amorphous SiO2 with 4.1 Si-CH3 per nm², etch step (*O)3Si(CH3) + HF(g) → (*O)3SiF + CH4(g) (HF replacing CH3), at the Si that starts bonded to O at 1.61, O at 1.64, O at 1.66 and C at 1.84 Å, whose 1.84 Å bond breaks, 1.45 nm² cell / HSE06-D3(BJ)//r2SCAN+rVV10 (remark: one patch of a glass that a learned potential made; one site of one small amorphous model) / calculated thin-slab energy gap before the reaction step, taking surface states into account: 6.96 eV / E$_{HOMO}$ (slab, before reaction, vs. vacuum): -7.94 eV / vacuum-referenced lowest unoccupied eigenvalue of the slab prior to the step: -0.98 eV / calculated electronic gap of the thin slab model at the TS geometry, counting surface states: 6.91 eV